Computed values

r²SCAN+rVV10 predicts that Tl$_{2}$HfBr$_{6}$ in Fm-3m has an E$_{f}$ of -1.35 eV atom⁻¹.
r²SCAN+U+rVV10 predicts that InCrO3 in R-3 has an atomic volume of 11.1 Å^3/atom.